First-principles data

Compound; System; Method; d(Zn–Br) [Å]
gaseous ZnBr⁺; singlet, cation of: zinc monobromide; ωB97X-D3(BJ); 2.183